DFT results

According to HSE06, O vacancy in amorphous SiO2 stack with TaN(001) electrodes and 4.0 extra O per nm² (in a-SiO2, 9.9 Å from the outermost atomic plane of the electrode at interface 2, coordinated by 2 Si, 8.0×10¹³ cm⁻²) (remark: one site in one model; in the electrode's N vacancy, the O ends in a void beside the site; not checked against measurements) has a scavenging energy for moving this site's O to an interstitial site inside the electrode (negative = favourable) of 4.82 eV and a ΔE(O at this site + existing V_N in electrode → O on the N site), negative if downhill of 4.50 eV.
At the r²SCAN+rVV10 level, single Re adatom on a defect-free, free-standing h-BN monolayer (remark: this method missed its lab check) shows a most favourable site energy per Re atom relative to bulk Re of 7.74 eV and an energy change on moving one Re atom from the bulk to the transition state for crossing the sheet of 12.50 eV.
According to r2SCAN, an O atom (bonded to 2 In and 2 Zn; 3.21 Å from the defect) at an O vacancy holding one H (charge +1; as H on metal; the missing O was bonded to 4 Zn; nearest metals Zn at 1.7 Å, Zn at 2.0 Å, Zn at 2.4 Å, Zn at 2.6 Å and Zn at 3.4 Å) in amorphous indium zinc oxide with an atomic In:Zn ratio of 1:3 (remark: not checked against measurements; a learned potential made the glass; includes a lasting rearrangement of the glass; without the cell's charged background, about 0.2 eV higher per unit of positive charge; with the core hole its sign may differ) has an initial-state O 1s binding energy relative to the average for oxygen in the defect-free film of 0.11 eV and a ΔEB(O 1s, initial state) with respect to the same site in the defect-free cell of 0.11 eV.
According to PBEsol + non-self-consistent spin-orbit coupling on rescaled r²SCAN geometries, a free-standing (100) slab, 1.05 nm thick, of Al1 Ir1 (space group No. 221) (7 atomic planes, both outermost planes Al, [010] transport at 300 K) (remark: not checked against measurements; run without spin, though it may be magnetic) has a ballistic conductance per unit width of 8.27 G₀/nm, a Sharvin conductance per unit area of 0.612 ×10¹⁵ S/m², a specific ballistic conductance (G/A) divided by its bulk value of 1.88 and a conductivity ratio σ/σ_bulk assuming equal, constant relaxation times of 1.11.
According to transition-state theory on ωB97M-V//r²SCAN+rVV10, the reaction O-H* + Ru(EtCp)(NC4H4) → O-Ru(EtCp)* + pyrrole (Ru(EtCp)(NC4H4) = (ethylcyclopentadienyl)(pyrrolyl)ruthenium) on amorphous SiO2 film surface with an areal OH density of 4.1/nm² (A = 1.45 nm², P = 10 Pa) (remark: r2SCAN+rVV10 missed its lab check on sticking probabilities; a lower path may exist; one patch of a glass that a learned potential made; the slab has a lower form) has an Arrhenius activation energy for reaction from the adsorbed state (250 °C) of 1.15 eV, a log10 k_fwd (k_fwd in s⁻¹, adsorbed reactant) at 250 °C of 1.6, a log10 of the back-reaction rate constant in s⁻¹ at 250 °C of 9.8 and a log10 of the reaction probability at 250 °C of -5.7.
At the r2SCAN level, the Hg(Zr) defect in m-ZrO2 (charge -2, atom: O with 2 Zr at 1.97 to 2.08 Å and 1 Hg at 2.22 Å, 2.2 Å from the defect) shows a ground-state partial charge on oxygen from Bader analysis of -1.22 e and a change in O Bader charge relative to the perfect crystal of 0.08 e.
According to LC-ωPBE-D3(BJ)/SMD//B3LYP-D4, the scission of the Si-N bond of SiF3-NHSiH3 (a Si3N4 model cluster) by H2PO4⁻ in aqueous solution (with 3 extra explicit water molecules and 1 M etchant, via an associative route) (remark: this method missed its lab check) has a reactant-complex free energy at 25 °C, referenced to the free reactants of 17.6 kJ mol⁻¹, a free energy of the Si–O bond-forming transition state TS1 relative to the isolated reactants at 25 °C of 22.8 kJ mol⁻¹, a relative Gibbs energy of intermediate 1 (adduct, 25 °C, separated reactants = 0) of -23.0 kJ mol⁻¹, a relative Gibbs energy of TS2 (2 H transfers, 25 °C, separated reactants = 0) of 8.3 kJ mol⁻¹, a free energy of intermediate 2 (an adduct) with respect to the isolated reactants at 25 °C of -20.2 kJ mol⁻¹ and a ΔG(25 °C) for separated reactants → TS3 (H transfer accompanying Si–O formation) of 2.2 kJ mol⁻¹.
At the r²SCAN+rVV10 level, a free-standing (011) slab of polar orthorhombic (Pca21) HfO2 with 8 cation layers (polar axis along c, under +1.5% biaxial strain, 1 OH⁻ adsorbed on the positive surface and 1 H⁺ on the negative surface per 38 Å² cell) (remark: not checked against measurements) shows a ⟨d_bond⟩ in cation layer 7 from the P+ face of 2.147 Å and a ⟨d_bond⟩ in cation layer 8 from the P+ face of 2.085 Å.
According to ωB97M-V//PBE0-D3(BJ), the gas-phase reaction GaFCl2 → GaCl2 + F (remark: not checked against measurements) has a bond strength as the dissociation enthalpy at T = 298 K of 500.8 kJ mol⁻¹, a reaction Gibbs free energy at 298 K and 1 bar of 460 kJ mol⁻¹, a reaction Gibbs free energy at 500 K and 1 bar of 432 kJ mol⁻¹ and a reaction Gibbs free energy at 700 K and 1 bar of 404 kJ mol⁻¹.
At the r²SCAN-D4/SMD//B3LYP-D4 level, NH2O⁻-mediated Si–O bond scission in the SiO2 model cluster Si(OSiH3)2F-OSiH3 in water (with 3 extra explicit water molecules and 1 M etchant, via an associative route) (remark: this method missed its lab check) shows a ΔG‡(25 °C, largest rise from reactants or any earlier minimum) of 51.2 kJ mol⁻¹ and a log10 of the per-bond transition state theory rate in s⁻¹ at 25 °C in 1 M etchant of 3.8.
According to ωB97M-V/SMD//B3LYP-D4, Ge–N bond scission by HF(aq) in the Ge(OH)3-NH2 cluster model of an oxidized Ge nitride surface (with 3 extra explicit water molecules and 1 M etchant, via an associative route) (remark: this method missed its lab check; a structure keeps a stray imaginary mode) has a ΔG‡(25 °C, largest rise from reactants or any earlier minimum) of 35.6 kJ mol⁻¹ and a log10 of the per-bond transition state theory rate in s⁻¹ at 25 °C in 1 M etchant of 6.6.
According to r²SCAN-D4//ωB97X-D3(BJ), the SeH + CF3 dissociation channel of the isolated SeH(CF3) molecule (remark: not checked against measurements) has a D_0 of 2.59 eV.
According to r²SCAN+rVV10, the Mg(i) defect in As2 Se3 (space group No. 12) has a r_min(Mg–Se), charge state q = +2 of 2.67 Å and a r_min(Mg–Se), charge state q = 0 of 2.54 Å.
At the ωB97M-V//ωB97X-D3(BJ) level, the gas-phase dissociative electron attachment e⁻ + PdCp(allyl) → PdCp⁻ (rearranged) + allyl (remark: not checked against measurements) shows a minimum energy thermochemically required for the reaction at 0 K of 1.58 eV.
According to B2GP-PLYP-D3(BJ)//ωB97X-D3(BJ), gaseous RhMeF2⁺ (quartet, cation of: difluoro(methyl)rhodium) (remark: the doublet is spin-contaminated, so the true gap may differ much) has an electronic energy of the doublet relative to the quartet of 0.56 eV.
At the r²SCAN+rVV10 level, a shorted capacitor of tetragonal (P4mm) PbTiO3 (001) between RuO2-ended SrRuO3(001) electrodes (13 cation planes thick, ending in PbO, cubic perovskite SrRuO3 strained to fit the film, abrupt single-domain model, planes counted from the interface that the polarization points away from) (remark: not checked against measurements) shows a mean cation Bader charge q_Bader in cation plane 7 of 1.44 e, a mean cation Bader charge q_Bader in cation plane 8 of 2.31 e, a mean cation Bader charge q_Bader in cation plane 9 of 1.44 e, a mean cation Bader charge q_Bader in cation plane 10 of 2.31 e, a mean cation Bader charge q_Bader in cation plane 11 of 1.43 e and a mean cation Bader charge q_Bader in cation plane 12 of 2.30 e.
According to r²SCAN+rVV10 on rescaled rev-vdW-DF2 geometries, Ni/Si-terminated NiSi(111) with one Si atom in the outermost plane replaced by Pd (lattice parameters b < a < c) (remark: the same calculation in rev-vdW-DF2 missed its lab check on pure metals) has a substitution energy of Pd for Si relative to bulk Pd and bulk Si of 0.71 eV and an energy of segregation from the corresponding site 4.9 Å deep to this site (negative if favorable) of -0.74 eV.
According to HSE06 on r²SCAN geometries, InP (F-43m) with Si on 3.7% of the P sites (7.3×10²⁰ cm⁻³) (periodic array of neutral dopants, at the undoped r2SCAN+rVV10 lattice, no spin-orbit coupling) (remark: not checked against measurements) has a VBM shift upon doping, with host-core alignment of 0.239 eV, a retained spectral weight at the valence band maximum (VBM) of 79 %, a Si contribution to the valence band maximum of 9.3 %, a dopant-induced CB edge shift (host-core reference) of 0.086 eV, an unfolded weight at the conduction band edge Ec of 97 % and an atom-projected weight of Si at the conduction band edge EC of 0.8 %.
At the r²SCAN+rVV10 level, the reaction In(CH3)3(g) → In(CH3)2* + CH3* (dissociative adsorption; In(CH3)2 goes to the N atom and CH3 to the Al atom) at two bonded surface atoms (bare Al and bare N) on clean AlN(11-20) (1.07 nm² cell) (remark: not checked against measurements) shows an adsorption energy prior to reaction, negative for binding of -2.32 eV.
At the transition-state theory on rev-vdW-DF2//r²SCAN+rVV10 level, H2 adsorbed on clean C54-TiSi2(001) (A = 1.57 nm², P = 10 Pa) (remark: not checked against measurements; the slab has a lower form) shows a log₁₀ of the equilibrium fractional surface coverage of the undissociated molecule at 250 °C, reactions excluded of -6.7.
At the r2SCAN level, an O atom (bonded to 1 In and 2 Ga; 2.67 Å from the defect) at an O vacancy holding one H (charge -1; as H on metal; the missing O was bonded to 2 In and 1 Ga; nearest metals Ga at 1.8 Å, In at 2.2 Å, In at 2.2 Å, Ga at 3.4 Å and In at 3.5 Å) in In-Ga-Zn oxide (amorphous, 2:3:1 metal atomic ratio) (remark: not checked against measurements; a learned potential made the glass; it may ionize in a larger cell; metals trap two of the electrons, and in HSE06 such forms are almost never as stable as charge +1; includes a lasting rearrangement of the glass; without the cell's charged background, about 0.2 eV higher per unit of positive charge; with the core hole its sign may differ) shows an initial-state O 1s binding energy relative to the average for oxygen in the defect-free film of 0.14 eV and a ΔEB(O 1s, initial state) with respect to the same site in the defect-free cell of 0.13 eV.
According to r²SCAN+rVV10 with HSE06 band edges, interstitial Co in zinc-blende InP (space group F-43m) (remark: a lower state may be missing; a charge may not be stable; unreliable, as a larger cell changes the relaxation energy greatly) has a relaxation energy for electron capture in charge state +2 of 0.23 eV and a mean phonon energy of the q → q − 1 electron-capture transition with q = +2 of 25 meV.
According to r²SCAN+rVV10, a C dangling bond (backed by three Si) near the interface of Al2O3 on 4H-SiC(0001) (0.9 Å into the 4H-SiC from interface 2, the C face, (000-1), of 4H-SiC against Al2O3, total charge 0, reaction: C• + H2 → C-H + H) (remark: one path at one site in one model; the released atom ends up bonded, not free; the start is hardly a minimum; the same calculation in HSE06 missed its lab check) has a forward reaction barrier of 0.02 eV.
According to scalar-relativistic ωB97M-V, an isolated pair of neutral Sn and Pb atoms (lowest electronic state found, spin-unrestricted) (remark: unlike r2SCAN's) has a number of spin-up minus spin-down electrons with the atoms 0.5 Å apart of 2.
According to r2SCAN, iridium interstitial in amorphous Si3N4 (net charge +1, mean of the cells) (remark: a learned potential made the glass; the guest binds to a flaw of the glass in some cells) has a QTAIM charge of Ir at the start of migration of 0.10 e, a total spin moment at the initial state (IS) of the hop of 0.5 μ_B, a distance from Ir to its nearest atom at the start of migration of 2.03 Å and a host strain energy at the start of the migration path of 2.46 eV.
At the r2SCAN level, Al on Zr's site next to interstitial H in HfZrO4 (space group Pc) (polar orthorhombic phase, Hf and Zr in alternate (001) planes, charge 0, C1 symmetry, local vibrational mode: the highest of 2 found about its light atoms, mainly a stretch of O-H) (remark: further local modes may be missing; rough, as the stretch pulls hard on its neighbours) shows a Δω_harm (H→D at the defect) of -946.9 cm⁻¹, a ratio of harmonic wavenumbers before and after replacing the H atom in the defect with deuterium of 1.375 and a ¹⁶O → ¹⁸O isotope shift of the harmonic frequency for an O atom 0.98 Å from the defect H atom of -10.7 cm⁻¹.
According to r²SCAN + Boltzmann transport, L10 TiAl (remark: this method missed its lab check) has a ρph along the a axis at 295 K of 13.9 μΩ-cm, an electron-phonon resistivity at 295 K along [001] of 25.6 μΩ-cm and a ρph,avg at 295 K (average over directions) of 16.4 μΩ-cm.
At the HSE06 on r²SCAN geometries level, carbon on the gallium sublattice at the Ga-core 30° Shockley partial dislocation in As1 Ga1 (space group No. 216) (Burgers vector 1/6⟨112⟩, line along ⟨110⟩, glide plane (111), core structure: glide set, with its core atoms paired along the line, one defect per 16.0 Å of line) (remark: not checked against measurements; includes the potential of a charged line, which depends on the cell) shows a (+1/0) transition level above the bulk valence band maximum for the defect at the dislocation core of 1.08 eV.
At the r²SCAN+rVV10 level, the reaction HfCp2Me2 → C12H15Hf* + H* (by C-H scission; HfCp2Me2 = bis(cyclopentadienyl)dimethylhafnium) at a full inhibitor layer of pyridine (bound by pyridine → pyridine*; 2.5 per nm²) on bare (0001) face of ruthenium (surface cell area 1.57 nm²) (remark: the inhibitors move aside, over an unknown barrier) shows a transition-state C–H distance (reacting atoms) of 1.79 Å, a transition-state H–Ru distance (reacting atoms) of 1.70 Å and a transition-state C–Ru distance (reacting atoms) of 2.34 Å.
According to RPBE, Ti (space group P63/mmc) (in shear on (0001) along [2-1-10], other stresses relaxed) (remark: the same calculation in r2SCAN missed its lab check; in r2SCAN the structure is unstable, or nearly so, even before it's strained; sensitive to the electronic smearing; earlier instabilities weren't tested) has a theoretical shear strength at the first true-stress peak of 5.40 GPa.
At the ωB97X-D3(BJ) level, gaseous CHClBr⁺ (singlet, cation of: bromochloromethyl radical) shows a distance between C and H of 1.090 Å, a distance between C and Cl of 1.617 Å, a distance between C and Br of 1.773 Å, a θ(Br–C–Cl) of 124 degrees, a θ(Br–C–H) of 118 degrees and a θ(Cl–C–H) of 118 degrees.
At the TASK on r²SCAN+rVV10 geometries level, a w-AlN(0001) capacitor (W(110) electrodes, shorted, V = 0) (MFM stack with abrupt interfaces, single-domain FE of 12 cation layers, BCC tungsten strained to the FE lattice) (remark: the same calculation in r2SCAN+rVV10 missed its lab check; includes any change in the interface's bonding) shows a Φn(P away from electrode) − Φn(P toward electrode) of -0.91 eV.